{"formula": "boron monoselenide", "case": "free-standing 2D crystal, two monolayers stacked with a 180° twist, selenium over hollow sites", "xc": "r²SCAN+rVV10", "calculated smallest direct gap [eV]": 3.305}
{"formula": "ZrSeHI", "case": "free-standing 2D crystal, 2L, parallel, top-layer Se over bottom-layer Zr", "xc": "HSE06+D3", "calculated smallest direct gap [eV]": 1.002, "binding energy of the two layers [J/m²]": 0.244}
{"formula": "Ca2In2S5", "case": "free-standing 2D crystal", "xc": "HSE12", "remark": "doubtful: the run may have ended in a false, metastable or unconverged electronic or spin state", "calculated smallest direct gap [eV]": 2.184}
{"formula": "PbAt2", "case": "free-standing 2D crystal, parallel-stacked bilayer with At directly above non-interfacial At", "xc": "r²SCAN+rVV10", "calculated smallest direct gap [eV]": 2.245}
{"formula": "SnAt2", "case": "free-standing 2D crystal, 180°-twisted bilayer, At-on-Sn stacking", "xc": "LDA (VWN)", "calculated smallest direct gap [eV]": 1.419}
{"formula": "GaSe", "case": "sheet, two layers, parallel, Se over Se", "xc": "MVS", "calculated smallest direct gap [eV]": 2.928}
{"formula": "Po3Bi2", "case": "free-standing 2D crystal", "xc": "HSE06+D3", "calculated smallest direct gap [eV]": 1.048}
{"formula": "CaTlSCl", "case": "free-standing 2D crystal, 2L, parallel, top-layer Tl over bottom-layer Cl", "xc": "HSE12s", "calculated smallest direct gap [eV]": 1.811}
{"formula": "scandium sesquiselenide", "case": "free-standing 2D crystal, 2L, parallel, top-layer Se over bottom-layer Sc", "xc": "HSE06+D3", "calculated smallest direct gap [eV]": 2.914, "binding energy of the two layers [J/m²]": 0.208}